Calculated properties

| formula | space group | case | theory | remark | result |
|---|---|---|---|---|---|
| surface reaction ZrF4* → ZrF3* + F* over ZrSi2(021), Si-terminated, axes c < a < b | - | - | harmonic transition-state theory on rev-vdW-DF2 | this method missed its lab check on barriers; an earlier saddle may be higher; only an estimate, as no saddle converged | log10 of the rate constant of the forward reaction in s⁻¹ at 200 °C 8.8; log10 of the rate constant of the forward reaction in s⁻¹ at 300 °C 9.7; log10 of the rate constant of the forward reaction in s⁻¹ at 400 °C 10.3; log10 of the site-normalized backward rate constant in s⁻¹ at unit coverages, 300 °C 7.7; log₁₀ of the surface reaction probability per collision from the gas phase at 300 °C 0.0 |
| diamond cubic Si | Fd-3m | substitutional Sn dopant paired with a substitutional S dopant, charge +1, spin 1/2, about C3v symmetry, nucleus: Si with 4 Si at 2.36 Å, 5.86 Å from the atom with the most spin, mean of 6 alike | HSE | probably depends on the cell's size | net unpaired spin inside the atomic Voronoi polyhedron 0.007 electrons; spin-up minus spin-down s occupation in the atom's PAW sphere 0.002 electrons; p-orbital spin population in the atom's PAW sphere 0.001 electrons |